r2SCAN gives B_Si at the perfect screw dislocation in elemental silicon [Fd$\bar{3}$m, No. 227] (Burgers vector 1/2⟨110⟩, line along ⟨110⟩, core structure: glide set, reconstructed with a double period, one defect per 15.4 Å of line) (remark: this method missed its lab check) a defect–dislocation binding energy for q = -1, positive for attraction of 0.07 eV.

HSE06 on r²SCAN geometries predicts that Ti_Si at the C-core 90° Shockley partial in the basal plane of carborundum [P6$_{3}$mc, No. 186] (4H polytype, Burgers vector 1/3⟨1-100⟩, line along ⟨11-20⟩, glide plane (0001), core structure: glide set, with the double-period reconstruction, one defect per 12.3 Å of line) (remark: the same calculation in r2SCAN missed its lab check in Si) has a defect–dislocation binding energy at E$_{F}$ = E$_{V}$ + 0.49 eV, positive for attraction of 0.75 eV and a defect–dislocation binding energy at E$_{F}$ = E$_{V}$ + 2.91 eV, positive for attraction of 1.84 eV.

HSE06 on r²SCAN geometries gives As-site C at the 30° Ga-core Shockley partial in gallium(III) arsenide [F$\bar{4}$3m, No. 216] (Burgers vector 1/6⟨112⟩, line along ⟨110⟩, glide plane (111), core structure: glide set, with its core atoms paired along the line, one defect per 16.0 Å of line) (remark: the same calculation in r2SCAN missed its lab check in Si; includes the potential of a charged line, which depends on the cell) a defect–dislocation binding energy at E$_{F}$ = E$_{V}$ + 0.42 eV, positive for attraction of 0.84 eV and a defect–dislocation binding energy at E$_{F}$ = E$_{V}$ + 1.27 eV, positive for attraction of 0.16 eV.

RPBE on PBEsol geometries gives nickel replacing molybdenum at the pure screw (1/2)⟨111⟩ dislocation in molybdenum [Im$\bar{3}$m, No. 229] (b = 1/2⟨111⟩, line direction ⟨111⟩, defect spacing of 8.1 Å along the line) (remark: the same calculation in r2SCAN missed its lab check in other metals) an E$_{b}$ to the dislocation, positive if attractive of 0.85 eV.

HSE06 on r²SCAN geometries gives silicon on the gallium sublattice at a threading edge dislocation with b = 1/3⟨11-20⟩ in gallium(III) nitride [P6$_{3}$mc, No. 186] (Burgers vector 1/3⟨11-20⟩, line along [0001], glide plane (1-100), core structure: 8 ring, one defect per 10.4 Å of line) (remark: the same calculation in r2SCAN missed its lab check in Si; the clean core has a lower form, which was corrected for) a defect–dislocation binding energy for q = +1, positive for attraction of 1.08 eV.